{"compound": "W2Mo4AlGa", "space_group": "P-1", "system": "P-1 order", "method": "SevenNet-0 (machine-learned potential)", "atomic volume [Å3/atom]": 15.5}
{"compound": "tetragonal NiRu2Hf3", "space_group": "#139", "system": "ordered I4/mmm structure with 67% unlike-atom pairs", "method": "MS0", "remark": "doubtful: it includes the strain energy of another functional's geometry", "ΔE relative to the P4/mmm configuration [meV/atom]": 17.32}
{"compound": "tetragonal Li5PS", "space_group": "#123", "method": "DFT-LDA", "atomic volume [Å3/atom]": 13.5}
{"compound": "trigonal Mo2CrO8", "space_group": "#164", "method": "r2SCAN+rVV10", "cell parameter a [Å]": 5.570, "c [Å]": 5.784, "crystallographic density Dx [g/cm^3]": 3.974, "mean NN distance [Å]": 1.767}
{"compound": "tetragonal Cu2CoMo", "space_group": "#123", "system": "at the lattice parameters of MoCoNi2", "method": "PBEsol+DMFT", "largest paramagnetic-state d-shell local moment at long times [Bohr magnetons]": 0.455, "max. d-shell μ_inst [Bohr magnetons]": 1.853, "quasiparticle mass renormalisation": 1.388}
{"compound": "Li2PtBr6", "space_group": "Fm-3m", "method": "rSCAN", "calculated energy gap [eV]": 1.23}
{"compound": "Sc4Ag2HgAl", "space_group": "R-3m", "method": "PET-OMat-S (machine-learned potential)", "atomic volume [Å3/atom]": 20.6}
{"compound": "Hg2Zn5S7", "space_group": "R3m", "method": "r2SCAN+rVV10", "atomic volume [Å3/atom]": 21.0}